DFT results

[OFR2] Ta2Mo [C2/m], Fe substituting for Mo, 1 in 12 (remark: doubtful: it includes the strain energy of another functional's geometry): substitution energy = 0.44 eV
[HSE06] CsAcS2 [R-3m], As-for-S substitution, sublattice concentration 1/14: substitution energy = 3.24 eV
[r²SCAN] TiTa2Nb5 [I4/mmm], vanadium-for-Ti substitution, sublattice concentration 1/4: substitution energy = 0.06 eV
[mBEEF] Sc2CdSnO6 [R3], Ti-for-Sc substitution (site 2 of 2), sublattice concentration 1/8 (remark: doubtful: it includes the strain energy of another functional's geometry): substitution energy = 2.44 eV
[LDA] Zr4AlN2 [Cmcm], Cl substituting for N, 1 in 8 (remark: doubtful: it includes the strain energy of another functional's geometry): substitution energy = 2.81 eV
[r²SCAN] HfTaNb [P3m1], Zr substituting for Nb, 1 in 9: substitution energy = 0.24 eV
[HSE06] CaV2O5 [P21/m], Cl-for-O substitution (next to 3 V), sublattice concentration 1/20: substitution energy = 4.11 eV
[HSE06] ordered Mg0.25Hg0.75Se0.5Te0.5 [Pmm2], Sb-for-Se substitution (next to 4 Hg), sublattice concentration 1/8: substitution energy = 1.47 eV